Calculated properties

SrY2ZnO5 (space group Pnma)
functional: r2SCAN
calculated band gap: 3.58 eV

MnGa(AsO4)2 (space group C2)
functional: HSE06
calculated band gap: 3.73 eV